Calculated properties

- amorphous In2O3, one He atom, at one cell's lowest site, centred 2.6 Å from the nearest atom of the undisturbed glass, closest contact He to O 2.62 Å: PBE0-D3(BJ) on r2SCAN+rVV10 geometries (remark: not checked against measurements; a learned potential made the glass) solution energy (from the free gas, negative if bound) 0.07 eV
- TiSi in Pnma, #62, unsupported 1.45-nm-thick nanosheet with (010) faces, made, 8-atomic-layer-thick film: r2SCAN meta-GGA (remark: not checked against measurements) excess energy over the bulk crystal (0 K) 0.256 eV/atom, excess energy per nominal surface area (0 K) 2.02 J/m²
- α-cristobalite SiO2(101) with 4.9 single silanols per nm², band of the rock of CH2 bonded to C and Zn (mixed with the rock of CH3 bonded to C; one mode per cell) at the reacting site after the step Hf-O-H* + ZnEt2 → Hf-O-ZnEt* + C2H6 (earlier: HfCl4 binds at O-H and loses Cl as HCl, then H2O replaces the grafted group's Cl with OH, releasing HCl (three times)), 1.6 nm² cell: DFT (PBEsol) (remark: such values missed their lab check in r2SCAN+rVV10; another conformer than in r2SCAN+rVV10; the product may have lower forms) harmonic wavenumber 623 cm-1
- W(NtBu)2(NMe2)2 adsorbed on W(110), with half a layer of O in threefold hollows (2×1), 0.59 intact molecules per nm²: r2SCAN+rVV10 shortest bond from adsorbate W to surface O 2.25 Å, shortest bond from adsorbate N to surface W 2.35 Å, largest change in W-N bond length on adsorption 0.201 Å, largest change in C-N bond length on adsorption 0.039 Å
- SiMe4 adsorbed on hydroxylated β-Ga2O3(010), with 5.8 terminal OH and 5.8 bridging OH per nm², 0.73 intact molecules per nm²: r2SCAN+rVV10 deformation energy of the surface 0.01 eV, deformation energy of the adsorbate 0.03 eV, interaction energy of the deformed adsorbate and surface -0.56 eV, nonlocal dispersion term of the adsorption energy -0.35 eV
- transition state of the gas-phase ligand exchange Ni(CH2CHCH2)Cp + Al(C2H5)3 → Ni(C2H5)Cp + Al(CH2CHCH2)(C2H5)2, singlet pathway, elementary step 2 of 2: ωB97X-D3(BJ) (remark: spin-contaminated) Ni-H Mayer bond order (additional bond between the two reactants) 0.20, total Hirshfeld charge on the first reactant's atoms -0.03 e, magnitude of the net spin population on the first reactant's atoms 0.01
- amorphous Ga-Zn-O with Ga:Zn = 1:2, O atom (of a hydroxyl; neighbours Ga at 2.02 Å (which has 4 O), Zn at 2.03 Å (4 O), Zn at 2.24 Å (5 O); H at 0.970 Å; 0.97 Å from the defect) at an O vacancy holding two H (charge +2; as one H on metal and a hydroxyl; the missing O was bonded to 1 Ga and 3 Zn; nearest metals Ga at 1.7 Å, Zn at 2.3 Å, Zn at 2.8 Å, Zn at 3.0 Å and Zn at 3.4 Å): LAK on r2SCAN geometries (remark: such values missed their lab check; a learned potential made the glass) quadrupole coupling C_Q of ¹⁷O -6.08 MHz, field-gradient asymmetry η 0.32
- H/Si0.75Ge0.25(001)-(2×1) (covered except at the reacting site), band of the Si-Si stretch of SiH3 bonded to Si (mixed with the motion of the slab's own bonds; 2 modes per cell) at the reacting site after the step Si2H6(g) → SiH3* + SiH3* (at the two atoms of one dimer (bare Si and bare Si)), lateral cell size 2.4 nm²: r2SCAN+rVV10 (remark: the product may have lower forms) mean length of the stretching bonds 2.335 Å, Cartesian force constant between the bond's two atoms (along the bond) 9.1 eV/Å², share of the named motion in the band 74 %
- 4H-SiC in P63mc, Ag on Si's site, 4H polytype, charge 0, spin 3/2, on the hexagonal site of Si, about C3v symmetry, nucleus: Si with 4 C at 1.88 to 1.89 Å, 6.18 Å from the atom with the most spin, mean of 3 alike: HSE06 hybrid DFT (remark: the isotropic part lacks core polarization) isotropic ²⁹Si hyperfine coupling a -0.83 MHz, axial ²⁹Si hyperfine coupling b (A∥ = a + 2b) -0.30 MHz
- bare GaAs(111)B surface in its (2×2) phase, reaction SiH4(g) → SiH3* + H* (dissociative adsorption) at two atoms of one trimer (bare As and bare As), 1.66 nm² slab cell: transition-state theory on HSE06-D3(BJ)//r2SCAN+rVV10 (remark: r2SCAN+rVV10 missed its lab check on barriers; a lower path may exist) log10 of the rate of crossing the barrier in s⁻¹ (from the gas at 1 Torr, per free site, 400 °C) -9.0, log10 of the rate of crossing the barrier in s⁻¹ (from the gas at 1 Torr, per free site, 550 °C) -6.7, log10 of the rate of crossing the barrier in s⁻¹ (from the gas at 1 Torr, per free site, 700 °C) -5.1, log10 of the rate constant of crossing the barrier in s⁻¹ (from the adsorbed state, 400 °C) -3.1, log10 of the rate constant of crossing the barrier in s⁻¹ (from the adsorbed state, 550 °C) -0.4, log10 of the rate constant of crossing the barrier in s⁻¹ (from the adsorbed state, 700 °C) 1.5
- AlSb in F-43m, #216, Fe_{i}, charge state 0, 2 unpaired spins, defect concentration 1e20 cm⁻³: PBEsol (partly with r2SCAN force constants) + T-matrix and Boltzmann transport (remark: the same calculation in r2SCAN missed its lab check; leaves out scattering by the defect's spin or reorientation) mean phonon-defect scattering rate from the force-constant change alone (0.5 THz) 0.057 ns⁻¹, mean phonon-defect scattering rate from the force-constant change alone (1 THz) 1.5 ns⁻¹, mean phonon-defect scattering rate from the force-constant change alone (1.5 THz) 29 ns⁻¹, mean phonon-defect scattering rate from the force-constant change alone (2 THz) 32 ns⁻¹, mean phonon-defect scattering rate from the force-constant change alone (3 THz) 15 ns⁻¹
- cubic Y2O3 in Ia-3, #206, Al_{Y}, at the Y site with 6 O neighbors (average distance 2.28 Å), spin moment 0 μB in the 0 charge state and 1 μB in the -1 charge state: DD-r2SCAN + one-dimensional multiphonon theory with HSE06 coupling (remark: from an extrapolated curve; such values missed their lab check badly, and real capture can be far faster) direct multiphonon capture cross-section at 300 K (electron capture at charge 0) 3.5e-14 cm²
- the gas-phase protolysis Ir(acac)(cod) + HN(CH3)2 → Ir(N(CH3)2)(cod) + Hacac, Hacac: acetylacetone (enol), acac: acetylacetonate, cod: 1,5-cyclooctadiene: collision-limit rate theory on ωB97M-V//ωB97X-D3(BJ) (remark: this method missed its lab check on rates; no saddle was found, and the real rate may be far lower) log10 of an upper bound on the reaction probability per collision (100 °C, high-pressure limit) -22.1, log10 of an upper bound on the reaction probability per collision (200 °C, high-pressure limit) -17.2, log10 of an upper bound on the reaction probability per collision (300 °C, high-pressure limit) -13.9, log10 of an upper bound on the reaction probability per collision (400 °C, high-pressure limit) -11.7
- the reactant complex of the gas-phase abstraction Ti(CH3)2Cp2 + Cl → Ti(CH2)(CH3)Cp2 + HCl, doublet: ωB97M-V//ωB97X-D3(BJ) (remark: not checked against measurements) enthalpy at 298 K relative to the separated reactants -48.3 kJ/mol
- nitrogen substituting for oxygen in amorphous indium gallium zinc oxide (In:Ga:Zn = 4:1:1), at the position of a host O atom formerly bound to In (2.04 Å), In (2.09 Å) and In (2.12 Å): r2SCAN meta-GGA (remark: a learned potential made the glass; not checked against measurements, and a related check on crystals missed; the RPA puts such levels lower in energy; one site in one model) transition level below conduction band (+1/-1) 0.04 eV
- gaseous Sb(SiMe3)Cl2, name: dichloro(trimethylsilyl)antimony: G0W0@ωB97X-D3(BJ)//ωB97X-D3(BJ) (remark: not checked against measurements) binding energy of occupied level 14 (counted from the highest, with levels of like energy grouped) 22.4 eV, binding energy of occupied level 15 (counted from the highest, with levels of like energy grouped) 23.3 eV, binding energy of occupied level 16 (counted from the highest, with levels of like energy grouped) 24.3 eV, binding energy of occupied level 17 (counted from the highest, with levels of like energy grouped) 24.9 eV